DFT results

reaction 1/2 [RhCl(PF3)2]2(g) + 1/2 H2O(g) → Rh(s) + 2 PF3(g) + 1/4 O2(g) + HCl(g); RPBE//rev-vdW-DF2 (remark: this method missed its lab check, putting depositions too far uphill); free energy of reaction, ΔGr, at 300 °C and a partial pressure of 1 bar for each gas: -0.17 eV
reaction Ru(Me-amd)2(CO)2(g) → Ru(s) + 1/2 C2H4(g) + 4 HCN(g) + 2 CO(g) + 3 CH4(g), Me-amd: N,N'-dimethylacetamidinate; r2SCAN+rVV10//rev-vdW-DF2 (remark: this method missed its lab check, putting depositions too far uphill); free energy of reaction, ΔGr, at 200 °C and a partial pressure of 1 bar for each gas: 0.15 eV